Simulation summary

crystal, space group, case, theory, atomic volume [Å3/atom]
manganese iron nickel phosphide MnFeNi2P2, "Pmn21, no. 31", uniaxial strain ε = +2% along [100], PET-OMat-S (machine-learned potential), 11.2